DFT results

PBEsol gives Ag2CuSiO4 [I-4] a reflectance at 589 nm of 9.564 %, a refractive index at 589 nm of 1.691, an extinction coefficient at 589 nm of 0.487, a refractive index at 193 nm of 2.184 and an extinction coefficient at 193 nm of 0.819. PBEsol gives Ti2TaAl3 [Cmmm] a reflectance at 589 nm of 52.20 %, a refractive index at 589 nm of 3.076, an extinction coefficient at 589 nm of 3.021, a refractive index at 193 nm of 1.969 and an extinction coefficient at 193 nm of 2.763. PBEsol predicts that W3CrMn8 [P3m1] has a reflectance at 589 nm of 62.64 %, a refractive index at 589 nm of 3.418, an extinction coefficient at 589 nm of 4.133, a refractive index at 193 nm of 0.987 and an extinction coefficient at 193 nm of 2.692. MS-PBEl gives In3Al3PSb5 [Pmm2] a reflectance at 589 nm of 70.83 %, a refractive index at 589 nm of 3.404 and an extinction coefficient at 193 nm of 2.395. MS-B86bl gives Ti2Ag5 [I4/mmm] a reflectance at 589 nm of 73.30 %, a refractive index at 589 nm of 2.030, an extinction coefficient at 589 nm of 4.608, a refractive index at 193 nm of 0.961 and an extinction coefficient at 193 nm of 1.748. r²SCAN gives AgCu2S2O10 [C2/m] (-3% [010] uniaxial strain, lateral dimensions fixed) a reflectance at 589 nm of 12.57 %, a refractive index at 589 nm of 1.095, an extinction coefficient at 589 nm of 0.788, a refractive index at 193 nm of 1.779 and an extinction coefficient at 193 nm of 0.131. Experimentally, unstrained AgInSe2 (chalcopyrite, I-42d) has a refractive index of 2.62 (at 10600 nm). PBEsol gives chalcopyrite AgInSe2 (+0.8% uniaxial deformation along [001]) a reflectance at 589 nm of 32.20 %, a refractive index at 589 nm of 3.005, an extinction coefficient at 589 nm of 1.300, a refractive index at 193 nm of 1.676 and an extinction coefficient at 193 nm of 1.947. mBEEF predicts that Hf5Si3 [P63/mcm] has a reflectance at 589 nm of 54.00 %, a refractive index at 589 nm of 3.618, an extinction coefficient at 589 nm of 3.184, a refractive index at 193 nm of 2.261 and an extinction coefficient at 193 nm of 2.163. PBEsol gives Bi5GeS5 [C2/m] a reflectance at 589 nm of 62.54 %, a refractive index at 589 nm of 3.991, an extinction coefficient at 589 nm of 4.207, a refractive index at 193 nm of 1.094 and an extinction coefficient at 193 nm of 1.273. MS-B86bl gives IrAlO4 [I41md] a reflectance at 589 nm of 28.99 %, a refractive index at 589 nm of 2.301, an extinction coefficient at 589 nm of 1.437, a refractive index at 193 nm of 2.514 and an extinction coefficient at 193 nm of 1.222. r²SCAN predicts that Mn4CoAl5 [P4/mmm] has a reflectance at 589 nm of 49.14 %, a refractive index at 589 nm of 2.634, an extinction coefficient at 589 nm of 2.740, a refractive index at 193 nm of 2.025 and an extinction coefficient at 193 nm of 2.333. r²SCAN gives In2Al2SbAs3 [Cmmm] a reflectance at 589 nm of 51.41 %, a refractive index at 589 nm of 4.909, a refractive index at 193 nm of 1.094 and an extinction coefficient at 193 nm of 2.266. PBEsol predicts that La5As4Bi [I4/mmm] (-2% uniaxial strain along [110]) has a reflectance at 589 nm of 35.11 %, a refractive index at 589 nm of 3.127, an extinction coefficient at 589 nm of 1.498, a refractive index at 193 nm of 1.282 and an extinction coefficient at 193 nm of 2.331. PBEsol predicts that CaInSn4 [Immm] (constrained to the SrInSn4 lattice) has a reflectance at 589 nm of 75.55 %, a refractive index at 589 nm of 2.157, an extinction coefficient at 589 nm of 5.032, a refractive index at 193 nm of 0.378 and an extinction coefficient at 193 nm of 1.991. BEEF-vdW gives SbRuO3 [Pm-3m] (remark: doubtful) a reflectance at 589 nm of 51.73 %, a refractive index at 589 nm of 1.528 and an extinction coefficient at 589 nm of 2.504. r²SCAN gives Ti2Ni7 [C2/m] a reflectance at 589 nm of 62.27 %, a refractive index at 589 nm of 3.397, an extinction coefficient at 589 nm of 4.084, a refractive index at 193 nm of 0.813 and an extinction coefficient at 193 nm of 2.001. r²SCAN predicts that ThRhAs [P-42m] has a reflectance at 589 nm of 46.57 %, a refractive index at 589 nm of 3.805, an extinction coefficient at 589 nm of 2.324, a refractive index at 193 nm of 1.540 and an extinction coefficient at 193 nm of 2.495. MN15-L predicts that Ge3TeSSe4 [P3m1] (constrained to the Pt3TeSSe4 lattice) has a reflectance at 589 nm of 58.57 %, a refractive index at 589 nm of 3.089, an extinction coefficient at 589 nm of 3.620, a refractive index at 193 nm of 1.280 and an extinction coefficient at 193 nm of 2.382. PBEsol predicts that MgPdAu6 [I4/mmm] (under biaxial strain of -2.4% in the (001) plane, other dimensions fixed) has a reflectance at 589 nm of 60.97 %, a refractive index at 589 nm of 1.922, an extinction coefficient at 589 nm of 3.341, a refractive index at 193 nm of 1.536 and an extinction coefficient at 193 nm of 1.516. r²SCAN predicts that Cd5HgO6 [C2/m] ((001) plane strained biaxially by -0.8%) has a reflectance at 589 nm of 21.64 %, a refractive index at 589 nm of 2.647, an extinction coefficient at 589 nm of 0.460, a refractive index at 193 nm of 1.944 and an extinction coefficient at 193 nm of 1.031. PBEsol gives ZrTaNb [P3m1] (-2.4% biaxial strain in the (0001) plane) a reflectance at 589 nm of 59.61 %, a refractive index at 589 nm of 2.306, an extinction coefficient at 589 nm of 3.451, a refractive index at 193 nm of 0.961 and an extinction coefficient at 193 nm of 2.852. r²SCAN gives Hf3Mn2Ag [P4/mmm] a reflectance at 589 nm of 49.98 %, a refractive index at 589 nm of 3.983, an extinction coefficient at 589 nm of 2.650 and a refractive index at 193 nm of 1.508. r²SCAN gives Ag3C [P6322] a reflectance at 589 nm of 46.66 %, a refractive index at 589 nm of 2.728, an extinction coefficient at 589 nm of 2.561, a refractive index at 193 nm of 1.297 and an extinction coefficient at 193 nm of 1.504. r2SCAN+rVV10 predicts that TaTi3Bi2P2 [P3m1] has a reflectance at 589 nm of 48.16 %, a refractive index at 589 nm of 3.112, an extinction coefficient at 589 nm of 2.665, a refractive index at 193 nm of 1.713 and an extinction coefficient at 193 nm of 2.391.